{"compound": "GeBiSbTe4", "space_group": "#160", "method": "HSE06@PBE", "calculated maximum bandgap in the neighbourhood of the Fermi energy [eV]": 0.622, "calculated highest occupied to lowest unoccupied eigenvalue gap [eV]": 0.622, "expt.": "GeBiSbTe4 (trigonal, R-3m): band gap = 0.2 eV"}